{"formula": "AuAl2", "sg": "Fm-3m", "case": "fluorite-type structure, in tension along [110], other stresses relaxed", "xc": "DFT-r2SCAN", "interatomic distance of the most elongated Au-Al neighbor pair at 0% strain in tension [Å]": 2.600, "interatomic distance of the most elongated Au-Al neighbor pair at 1% strain in tension [Å]": 2.607, "interatomic distance of the most elongated Au-Al neighbor pair at 2.5% strain in tension [Å]": 2.621, "interatomic distance of the most elongated Au-Al neighbor pair at 5% strain in tension [Å]": 2.650, "interatomic distance of the most elongated Au-Al neighbor pair at 7.5% strain in tension [Å]": 2.684, "interatomic distance of the most elongated Au-Al neighbor pair at 10% strain in tension [Å]": 2.722}